Simulation summary

Crystal & Symmetry & Case & Theory & Remark & Result \\
\hline
orthorhombic H$_2$MoO$_3$Cl$_2$ & No. 31 & - & GW (G0W0 from r²SCAN) & - & calculated maximum bandgap in the neighbourhood of the Fermi energy 4.339 eV; calculated E$_{gap}$ (HOMO-LUMO) 4.339 eV \\
trigonal Sn$_2$TiZr$_2$Se$_{10}$ & No. 156 & In$_\text{Sn}$ (site 1 of 2), site fraction 1/6 & DFT-LDA & doubtful: it includes the strain energy of another functional's geometry & ΔE$_{sub}$ 0.20 eV \\